Simulation summary

compound & system & theory & remark & result \\
\hline
the gas-phase dissociative electron attachment e⁻ + Mo(NtBu)Cl → Mo(NtBu)⁻ + Cl & - & ωB97M-V//ωB97X-D3(BJ) & not checked against measurements & thermochemical threshold at 0 K 4.21 eV \\
gas-phase dissociation SiCl2(NMe2)2⁺ → SiCl(NMe2)2⁺ + Cl & - & ωB97M-V//ωB97X-D3(BJ) & not checked against measurements & energy change on dissociation at 0 K 2.62 eV \\
tetragonal (P42/nmc) HfO2 with Si on 12.5% of the cation sites, with the dopants filling adjacent cation planes in turn, normal to the polar phase's b axis & stress-free, Hf28Si4O64 cell & HSE06 hybrid DFT & not checked against measurements & average high-frequency dielectric constant ε∞ 4.34 \\
amorphous multicomponent oxide with In, Ga and Zn cations in a mole ratio of 2:3:1 & Zn atom (bonded to 4 O; 3.48 Å from the defect) at an O vacancy holding one H (charge +1; as H on metal; the missing O was bonded to 1 In and 2 Ga; nearest metals Ga at 2.0 Å, In at 2.0 Å, Ga at 2.4 Å, Ga at 3.5 Å and Zn at 3.5 Å) & r2SCAN meta-GGA & not checked against measurements; a learned potential made the glass; without the cell's charged background, about 0.2 eV higher per unit of positive charge; with the core hole its sign may differ & initial-state ΔBE(Zn 1s) vs. the Zn mean in the defect-free film -0.26 eV; defect-induced initial-state shift in the Zn 1s binding energy of the same atom 0.04 eV \\
the gas-phase dissociation BCl3(SMe2) → BCl3 + Me2S & - & CCSD(T)//ωB97X-D3(BJ) & not checked against measurements & 0 K bond dissociation energy 0.67 eV \\
gas-phase dissociation AuMe(PMe3) → Au(PMe3) + CH3 & - & B2GP-PLYP-D3(BJ)//ωB97X-D3(BJ) & not checked against measurements & 0 K bond dissociation energy 3.25 eV \\
free pair of neutral potassium and tellurium atoms & lowest-lying state found, unrestricted orbitals & scalar-relativistic MP2 & unlike r2SCAN's & excess of α over β electrons at an interatomic distance of 0.25 Å 3; excess of α over β electrons at an interatomic distance of 0.4 Å 3 \\
beta-silicon nitride & Nᵢ center, spin magnetic moments of 0 and 1 μB in charge states +1 and 0, respectively & r2SCAN meta-GGA & such energies were too low in their lab check & Eem^vert (e⁻ capture, initial q = +1) 3.38 eV; Franck-Condon photoionization energy for hole release from charge +1 1.60 eV \\